Cr3Cu (space group Pm-3n) was studied in PBEsol+DMFT, where its computed band gap equals 0.0 eV.

La2Ce2Au3Ga (space group Pmm2) (1 + 1 superlattice) was studied in mBEEF, where its computed band gap equals 0.0 eV.

Cd3MgSe4 (space group R3m) was studied in HSE06, where its computed band gap equals 1.8 eV.

KGdSeS (space group P2/m) was studied in HSE06, where its computed band gap equals 2.5 eV.